When tetragonal Mg₂La₄TlGaN₂ (I4/mmm) is calculated with HSE06 (remark: doubtful: the cell and its end members may not have kept one structure), the mixing enthalpy with respect to P4/mmm MgLa₂TlN and P4/mmm MgLa₂GaN is 3.888 meV atom⁻¹.